Within r2SCAN with semicore states, an O atom (bonded to 2 In and 1 Ga at 1.85 to 2.14 Å) in a-InGaZnO4 (low density, 4.75 g/cc) (pristine, quenched model 1) (remark: such values missed their lab check; a learned potential made the glass) is found to have a quadrupole coupling C_Q of ¹⁷O of -4.57 MHz.